Zr2HgAl in Cmmm
functional: PET-OMat-S (machine-learned potential)
ΔHf: -0.3 eV/atom

CuCo₂Ni in I-4m2, No. 119
functional: r2SCAN
ΔHf: 0.1 eV/atom